With r2SCAN+rVV10, we obtain for the reaction N (adatom) + P (top layer) → N (top layer) + P (adatom) (incorporation of an adatom) on bare InP(110) surface (1.47 nm² cell) a Bader atomic charge of the N adatom of -1.57 e.
Calculations on a neutral N atom on C's site in H-covered diamond(111) (0.88 nm² cell) with r2SCAN+rVV10 (remark: a carrier lies partly on the slab's underside; a state is metallic, and so sensitive to the k-mesh; charges from the smooth valence density) yield a Bader charge of the N atom (in the top atomic layer) of -1.03 e, a Bader charge of the N atom (in the fourth atomic layer) of -0.91 e and a Bader charge of the N atom (in the eighth atomic layer) of -0.90 e.